Computed values

With vdW-DF-cx, we obtain for CdZnS2 (space group R3m) (remark: doubtful: it includes the strain energy of another functional's geometry) a formation enthalpy of -0.74 eV atom⁻¹.
Calculations on In2SeS (space group P-3m1) with PBEsol+D3 (remark: doubtful: it includes the strain energy of another functional's geometry) yield a formation enthalpy of -0.58 eV atom⁻¹.
With LAK, we obtain for a 2D sheet of ZrSnN2Cl2 (remark: doubtful: it includes the strain energy of another functional's geometry) a formation enthalpy of -1.18 eV atom⁻¹.
With LDA, we obtain for W2MoReS8 (space group Pmm2) (remark: doubtful: it includes the strain energy of another functional's geometry) a formation enthalpy of -0.91 eV atom⁻¹.
With PBE, we obtain for SnSiGe2O8 (space group Imm2) (remark: doubtful: it includes the strain energy of another functional's geometry) a formation enthalpy of -1.77 eV atom⁻¹.
Calculations on HfZr2TiO8 (space group I-4) with PBEsol yield a formation enthalpy of -3.47 eV atom⁻¹.
With MACE-MPA-0 (machine-learned potential), we obtain for TiSiC2 (space group P3m1) a formation enthalpy of -0.13 eV atom⁻¹.
With LDA, we obtain for TiSSe (space group P3m1) (remark: doubtful: it includes the strain energy of another functional's geometry) a formation enthalpy of -1.32 eV atom⁻¹.
Calculations on Ti4TaNb2Al9 (space group Pmmm) with r2SCAN+rVV10 (remark: doubtful: it includes the strain energy of another functional's geometry) yield a formation enthalpy of -0.38 eV atom⁻¹.
Calculations on Hf2ZrN2 (space group P2/m) with LAK (remark: doubtful: it includes the strain energy of another functional's geometry) yield a formation enthalpy of -1.53 eV atom⁻¹.
In experiments on InN (P63mc), the formation enthalpy is -4.8 kcal/mol (298 K). With PBE, we obtain for wurtzite InN (space group P63mc) (remark: doubtful: it includes the strain energy of another functional's geometry) a formation enthalpy of 0.11 eV atom⁻¹.
Calculations on AgTcO4 (silver pertechnetate) (space group I4_1/a) with PBE (remark: doubtful: it includes the strain energy of another functional's geometry) yield a formation enthalpy of -1.05 eV atom⁻¹.